Within LAK, rhombohedral InGaNAs [R3m] (remark: doubtful: it includes the strain energy of another functional's geometry) is found to have a ΔE$_{f}$ of -0.26 eV/atom.
Within GLLB-SC, orthorhombic GaB$_{3}$N$_{3}$P [Pmm2] (at 2 GPa) (remark: doubtful) is found to have a harmonic mean of the directional hole effective masses of 0.487 m₀.
rhombohedral CaMgS$_{2}$ [R$\bar{3}$m] (on the lattice of SrMgS2) was studied in MACE-MPA-0 (machine-learned potential), where its C$_{44}$ equals 25.63 GPa, its Poisson's ratio (Hill) equals 0.235, its isotropic aggregate V$_{P}$ equals 5.688 km/s, its aggregate shear-wave velocity V$_{S}$ equals 3.349 km/s and its Debye temperature derived from elastic moduli equals 391.1 K.
Within SevenNet-l3i5 (machine-learned potential), CrPbO4 [Cmmm] (+1% biaxial strain in the (001) plane) is found to have a strain energy of 1.060 meV/atom and an average in-plane stress (tensile positive) of 1.381 GPa.